Simulation summary

* MoNi₅ (Cmmm): HSE06 theoretical band gap 0.00 eV